Calculated properties

We ran r2SCAN + T-matrix and Boltzmann transport on K on C's site in 3C-SiC (F-43m) (charge +3, no free-carrier scattering, 1e20 defects/cm³) (remark: this method missed its lab check on dopants that give free carriers; the defect's scattering is probably a little low; may not be converged in the phonon mesh) and found that its lattice thermal conductivity at room temperature with a boundary scattering length of 20 nm is 27.9 W m⁻¹ K⁻¹, its lattice thermal conductivity at room temperature with a boundary scattering length of 100 nm is 59.7 W m⁻¹ K⁻¹ and its lattice thermal conductivity at room temperature with a boundary scattering length of 1000 nm is 98.9 W m⁻¹ K⁻¹. When [TeF(OH)₃(H₂O)] (solvent: water) (dist. sq. pyramidal, mult. = 1) is calculated with B3LYP-D4/C-PCM with no outer waters, the length of the Te–F bond is 2.085 angstrom, the min. bond length (Te-OH) is 1.967 angstrom, the longest Te–OH bond is 2.044 angstrom and the r(Te–O_water) is 2.750 angstrom. We ran a collision-limit estimate on CCSD(T)//PBE0-D3(BJ) on the gas-phase reaction ZnH(NEt2) → Zn(NEt2) + H (remark: not checked against measurements) and found that its upper bound on log10(k∞/s⁻¹) at 200 °C is -22.0, its upper bound on log10(k∞/s⁻¹) at 300 °C is -15.2 and its upper bound on log10(k∞/s⁻¹) at 400 °C is -10.4. We ran PBE0-D3(BJ)//ωB97X-D3(BJ) on the electron-attachment-induced cleavage of vapor-phase CF₂BrI into neutral CFBrI and the atomic fluorine anion (remark: not checked against measurements) and found that its thermochemical onset at 0 K is 1.41 eV. When a C atom (bonded to H, 2 C and Zr; one of 5 alike) of intact adsorbed ZrCp(NMe2)3 on clean Si(100)-p(2×2) with buckled dimers (adsorbed at an areal density of 0.85/nm²) is calculated with r2SCAN ΔSCF on r2SCAN+rVV10 geometries (remark: its lab check passed, but had no case like this; partly dissociated, with a bond stretched by over 18%; less sure, as electrons probably drifted into a level that the hole pulls down), the carbon 1s ionisation energy referred to the adsorbate-free surface's vacuum level after calibration against a single measured line is 290.31 eV. We ran B2GP-PLYP-D3(BJ)//ωB97X-D3(BJ) on the gas-phase ion-pair formation e⁻ + Sc(OMe) → Sc⁺ + OCH3⁻ + e⁻ (remark: not checked against measurements; spin-contaminated) and found that its thermochemical onset at 0 K is 9.49 eV. When an In atom (bonded to 5 O at 2.05 to 2.19 Å) in amorphous InGaZnO₄ (a-InGaZnO₄) (quenched sample no. 3, free of defects) is calculated with HSE06 on r2SCAN geometries (remark: such values missed their lab check, which had only other elements; a learned potential made the glass; the sign means little, as η is near 1), the ¹¹⁵In quadrupolar coupling constant C_Q is 121 MHz. When the gas-phase dissociation MeCHO → HCO + CH3 (parent molecule: acetaldehyde) is calculated with CCSD(T)//ωB97X-D3(BJ) (remark: not checked against measurements), the bond dissociation energy at 0 K is 3.55 eV. When the reaction Hf(NO3)4 → HfN3O10* + NO2* (in which further bonds part too) on bare C54-TiSi2(001) (1.57 nm² cell) is calculated with rev-vdW-DF2//r2SCAN+rVV10 (remark: not checked against measurements; a structure isn't fully relaxed; other bonds change too; the slab has a lower form), the ΔE_rxn (separated reactants → adsorbed products, surface annealed) is -9.49 eV. We ran rev-vdW-DF2 on Mo(CH3C(CH2)(CH3)N)((CH3)3CN)(N(CH3)2)2 adsorbed on Si-terminated hexagonal MoSi2(10-11) (remark: some starts fell apart, so it may be short-lived) and found that its d(Mo_ads–Si_surf), shortest is 2.64 angstrom, its minimum Mo(ads)-Mo(surf) bond distance is 2.92 angstrom, its d(C_ads–Si_surf), shortest is 1.91 angstrom, its d(H_ads–Mo_surf), shortest is 2.00 angstrom, its d(N_ads–Si_surf), shortest is 1.79 angstrom and its d(N_ads–Mo_surf), shortest is 2.29 angstrom. We ran transition-state theory on r2SCAN+rVV10 (no better than guessing on published processes) on the initial uptake of (cyclopentadienyl)tris(dimethylamido)hafnium after the inhibitor pivalic acid (100 Pa; a full layer wherever it stays) on bare Cu(111) versus amorphous SiO2 with 4.1 OH per nm² (precursor at 10 Pa) (remark: this method missed its lab check on sticking probabilities; first steps on ideal surfaces, not a film's selectivity; one patch of a glass that a learned potential made; the slab has a lower form; this approach missed its lab check on selectivity; uptake on Cu(111) is rough; uptake on SiO2 may be too low) and found that its decadic logarithm of the uptake rate ratio r(Cu(111))/r(SiO₂) at 150 °C is 1.5 and its decadic logarithm of the uptake rate ratio r(Cu(111))/r(SiO₂) at 250 °C is 1.9. When the reaction O-H* + PCl3 → O-PCl2* + HCl on amorphous SiO2 with 4.1 OH per nm² (1.45 nm² cell, gas at 10 Pa) is calculated with transition-state theory on optB88-vdW//r2SCAN+rVV10 (remark: r2SCAN+rVV10 missed its lab check on sticking probabilities; one patch of a glass that a learned potential made; the slab has a lower form), the log10 of the site-normalized net reaction rate in s⁻¹ at 150 °C, with competing channels neglected is -7.6, the log10 of the site-normalized net reaction rate in s⁻¹ at 250 °C, with competing channels neglected is -6.1, the log10 of the site-normalized net reaction rate in s⁻¹ at 350 °C, with competing channels neglected is -5.0 and the log10 of the site-normalized net reaction rate in s⁻¹ at 450 °C, with competing channels neglected is -4.2.